DFT results

formula & space group & case & functional & remark & surface energy [J/m2] & measured \\
\hline
hcp titanium (11-20) & - & 7.3 Å thick & DFT-LDA & doubtful: it includes the strain energy of another functional's geometry & 2.20 & Ti (P63/mmc): mean surface energy 1.7 J/m² \\
Cd2SSe & P3m1 & (11-20) surface, 4.3 Å film & DFT (PBE) & - & 0.22 & - \\
WMo2 & P-3m1 & (11-20) surface, 4.5 Å film & PET-OMAD-S (machine-learned potential) & - & 3.04 & - \\
GeZrO$_{4}$ (100) & Cmmm, no. 65 & 9.8 Å thick & DFT (PBE) & doubtful: it includes the strain energy of another functional's geometry & 0.82 & - \\
RuPt$_{4}$ (110) & I4/mmm, no. 139 & 5.9 Å thick & PET-MAD-S 1.6 (machine-learned potential) & - & 2.20 & - \\
Pt$_{2}$Ni$_{3}$ (001) & C2/m, no. 12 & 8.4 Å thick & vdW-DF-cx & doubtful: it includes the strain energy of another functional's geometry & 2.95 & - \\
Ga$_{5}$NP$_{3}$As (100) & Imm2, no. 44 & 5.6 Å thick & DFT (r2SCAN) & - & 0.92 & - \\
RuRh (11-20) & R-3m, no. 166 & 5.3 Å thick & DFT (PBEsol) & - & 3.11 & - \\
RuPtGeSi (100) & P2$_{1}$, no. 4 & 9.6 Å thick & DFT (r2SCAN) & - & 0.90 & - \\
Cs$_{2}$SnBr$_{2}$I$_{4}$ (110) & Imm2, no. 44 & 20.6 Å thick & DFT (PBE) & - & 0.04 & - \\
Re$_{2}$Ni$_{4}$GaAl (100) & C2/m, no. 12 & 3.5 Å thick & PET-OMat-S (machine-learned potential) & - & 2.12 & - \\
chalcopyrite CuTlSe$_{2}$ (110) & - & 8.3 Å thick & DFT (r2SCAN) & - & 0.34 & - \\